Simulation summary

rhombohedral LaAlO3(01-12) on a SrTiO3(100) substrate, lattice match 3 by r2SCAN+rVV10 -> W_sep 2.19 J m-2, shortest interatomic distance across the interface 1.77 Å, potential energy step across the interfacial dipole layer -1.52 eV
Nb4O5(100) on a Sc2Te3(001) substrate by r2SCAN+rVV10 -> shortest interatomic distance across the interface 1.93 Å, dipole potential step across the interface -0.92 eV